Simulation summary

formula	space group	theory	⟨d⟩ from the K site to its 8 NNs [Å]
KAgPbSe2	P2/c	DFT-r2SCAN	3.367